zinc blende Al0.67Sc0.33N with Mg on 4.17% of the cation sites and O on 4.17% of the anion sites, stress-free, one quasi-random Al30Sc16Mg2N46O2 cell by r2SCAN+rVV10 (remark: not checked against measurements) => E − Ewz 113.3 meV per formula unit
AlN:Hf with compensating cation vacancies, layered hexagonal with the layers fixed flat, cation-site fractions 18.8% Hf and 6.25% vacant, stress-free, one quasi-random Al36Hf9N48 cell by DFT-r2SCAN (remark: not checked against measurements) => E − Ewz 98.1 meV per formula unit
rock-salt GaN doped with 16.7 at.% Y (cation basis), stress-free, one quasi-random Ga40Y8N48 cell by DFT-PBEsol (remark: the same calculation in r2SCAN+rVV10 missed its lab check) => E − Ewz 585.2 meV per formula unit
zinc blende GaN with Zn on 16.7% of the cation sites and Hf on 16.7% of the cation sites, stress-free, one quasi-random Ga32Zn8Hf8N48 cell by r2SCAN+rVV10 (remark: not checked against measurements) => E − Ewz 10.3 meV per formula unit
Ga0.75Sc0.25N in the flat-layer P6_3/mmc-type hexagonal structure (planarity imposed), 33.3% of cation sites occupied by Al, stress-free, one quasi-random Ga20Al16Sc12N48 cell by DFT-PBEsol (remark: not checked against measurements) => E − Ewz 180.9 meV per formula unit
cubic rocksalt (B1) GaN doped with silicon on 18.8% of the cation sites, charge-balanced by vacancies on 6.25% of the cation sites, stress-free, one quasi-random Ga36Si9N48 cell by DFT-r2SCAN (remark: the same calculation in r2SCAN+rVV10 missed its lab check) => E − Ewz 786.5 meV per formula unit
zinc and tungsten co-doped AlN, rocksalt phase, at 25% and 8.33% of the cation sites, respectively, stress-free, one quasi-random Al32Zn12W4N48 cell by DFT-PBEsol (remark: the same calculation in r2SCAN+rVV10 missed its lab check) => E − Ewz 227.7 meV per formula unit
column-ordered In-substituted AlN (25% of cations, whole columns along c) in the layered hexagonal structure with the buckling fixed at zero, stress-free, Al36In12N48 cell by r2SCAN+rVV10 (remark: not checked against measurements) => E − Ewz 359.2 meV per formula unit
zinc blende ZnO with Mg on 50% of the cation sites, stress-free, one quasi-random Zn24Mg24O48 cell by r2SCAN+rVV10 (remark: not checked against measurements) => E − Ewz 35.9 meV per formula unit
layered hexagonal (held flat) Al0.83Sc0.17N with O on 6.25% of the anion sites and compensating vacancies on 2.08% of the cation sites, stress-free, one quasi-random Al39Sc8N45O3 cell by DFT-PBEsol (remark: not checked against measurements) => E − Ewz 99.1 meV per formula unit
rock salt AlN with Si on 6.25% of the cation sites and compensating vacancies on 2.08% of the cation sites, stress-free, one quasi-random Al44Si3N48 cell by DFT-r2SCAN (remark: the same calculation in r2SCAN+rVV10 missed its lab check) => E − Ewz 342.8 meV per formula unit
layered hexagonal (held flat) AlN with Cr on 25% of the cation sites, stress-free, one quasi-random Al36Cr12N48 cell by DFT (LDA) (remark: not checked against measurements; a structure has almost no gap, so the k-mesh may be too coarse; a structure wasn't relaxed in its final electronic state; an electronic state is unsure) => E − Ewz -10.8 meV per formula unit